First-principles data

RbLiTa2O6 in R32
functional: PBEsol
directionally averaged hole effective mass (harmonic mean): 1.884 m_e

Hg2Zn6S7Se in P3m1, -2% biaxial strain in the (11-20) plane
functional: PBE
directionally averaged hole effective mass (harmonic mean): 0.503 m_e
strain energy E$_{s}$: 6.524 meV atom⁻¹
half-trace of the in-plane stress tensor (compression negative): -2.167 GPa

Ge$_{2}$HfSnO$_{6}$ in I4mm, at 6 GPa
functional: PBE
directionally averaged hole effective mass (harmonic mean): 0.970 m_e

Cu3Sc2AlO6 in C2/m
functional: mBJ
remark: doubtful
directionally averaged hole effective mass (harmonic mean): 2.903 m_e

Nb$_{2}$S$_{5}$ in Pmmn
functional: rev-vdW-DF2
directionally averaged hole effective mass (harmonic mean): 2.314 m_e

carborundum in P6$_{3}$/mmc
functional: r2SCAN
directionally averaged hole effective mass (harmonic mean): 0.556 m_e
lab value: SiC (α, hexagonal, P63mc): hole mass = 1 m_e

CsCaF3 in Pm-3m, on the lattice of CsPbF3
functional: PBE
remark: doubtful
directionally averaged hole effective mass (harmonic mean): 4.286 m_e

Tl$_{2}$TeCl$_{6}$ in Fm-3m, [001] axis strained uniaxially by -2%
functional: PBE
directionally averaged hole effective mass (harmonic mean): 2.659 m_e

C$_{5}$Si in P3m1, +0.75% isotropic strain within the (0001) plane
functional: PBE
directionally averaged hole effective mass (harmonic mean): 0.527 m_e

GaAl$_{3}$O$_{6}$ in Cm, strained +1.2% in shear between [100] and [010]
functional: PBEsol
directionally averaged hole effective mass (harmonic mean): 3.972 m_e
strain energy E$_{s}$: 0.494 meV atom⁻¹
τ: 1.367 GPa

Bi2Sb4Se6Te3, sheet
functional: PBE
directionally averaged hole effective mass (harmonic mean): 0.748 m_e

CsAlSeTe in Fmmm
functional: PBE
directionally averaged hole effective mass (harmonic mean): 0.591 m_e